Calculated properties

crystal & case & theory & remark & result \\
\hline
bare Ag(111) & ordered monolayer of the thiol C11H25NS (R-SH → RS* + ½ H2, R = 11-aminoundecyl) & BEEF-vdW on rev-vdW-DF2 geometries & this kind of calculation missed its lab check; without the metal adatoms that real thiolates bind & surface density that minimises the energy per adsorbed molecule (3.97, 4.63 and 5.56 compared) 4.63 molecules/nm² \\
clean aluminum (111) surface & ordered monolayer of the alkyne C20H38 (R-C≡CH → RCC* + ½ H2, R = octadecyl) & r2SCAN+rVV10 on rev-vdW-DF2 geometries & this kind of calculation missed its lab check & surface density that minimises the energy per adsorbed molecule (3.63, 4.15 and 4.84 compared) 4.15 molecules/nm² \\
bare rutile SnO$_2$(110) & ordered monolayer of the thiol C6H6S (R-SH → RS* + H*, R = phenyl, H* on a surface anion) & r2SCAN+rVV10 on rev-vdW-DF2 geometries & this kind of calculation missed its lab check; sensitive to the slab's thickness & surface density that minimises the energy per adsorbed molecule (2.33, 3.11 and 4.66 compared) 2.33 molecules/nm² \\
clean rhodium (111) surface & ordered monolayer of the phosphonic acid C6H6F9O3P (R-PO(OH)2 → RPO3H* + ½ H2, R = 1H,1H,2H,2H-perfluorohexyl) & r2SCAN+rVV10 on rev-vdW-DF2 geometries & this kind of calculation missed its lab check & surface density that minimises the energy per adsorbed molecule (2.3, 2.68 and 3.22 compared) 3.22 molecules/nm² \\
bare NiAl(110) & ordered monolayer of the thiol C12H26S (R-SH → RS* + ½ H2, R = dodecyl) & optB88-vdW on rev-vdW-DF2 geometries & this kind of calculation missed its lab check & most favorable packing density by energy per molecule (3.46 or 4.33) 3.46 molecules/nm² \\